Calculated properties

Formula, Symmetry, Case, Method, Remark, Computed energy band gap [eV], measured
rhombohedral Sr₂PdPt₃, R3̄m, -, DFT-PBEsol, -, 0.00, -
trigonal Co₂RuAl₃, P3̄m1, -, DFT-PBEsol, -, 0.00, -
orthorhombic HfZrO₄, Pmmn, -, DFT-PBEsol, -, 4.13, -
rhombohedral Mn₃NiTi₂O₈, R3̄m, -, DFT-PBEsol, not the ground state, 0.00, -
orthorhombic ZnSiN₂, -, "(100) slab, 7.9 Å film", RPBE, -, 2.02, -
MoCoSi, F-43m, -, DFT (r2SCAN), -, 0.00, -
monoclinic Ge₂SiC₃, Cm, "(010) slab, 6.4 Å film", hybrid DFT (HSE06), -, 0.67, -
β-Si₃N₄, -, -, DFT (r2SCAN), -, 4.94, Si3N4 (amorphous): band gap = 5.0 eV (stoichiometric)
tetragonal Sr₂ZrSnO₆, P4/mbm, -, HSE03, -, 4.02, -
MoRu3, P63/mmc, "(0001) surface, 12.9 Å film", DFT (r2SCAN), -, 0.00, -
tetragonal Sn₂Pb₂SeS₃, P4/mmm, -, BLYP, doubtful: so small a gap may close between the k-points, 0.03, -
cubic Si₂C, Fd3̄m, "(001) slab, 6.1 Å film", DFT-PBEsol, -, 0.00, -
Ga3Al2P3As2, R3m, "(11-20) surface, 3.9 Å film", DFT-PBE, -, 1.87, -
cubic KWO₃, Pm3̄m, -, DFT (LDA), -, 0.00, -
trigonal SnO₂, P3₂21, "(0001) slab, 8.5 Å film", optB88-vdW, -, 1.30, "bulk SnO2 (tetragonal, P42/mnm): band gap = 3.6 eV"
IrRhAs₂I₂, -, 2D sheet, DFT (LDA), -, 0.00, -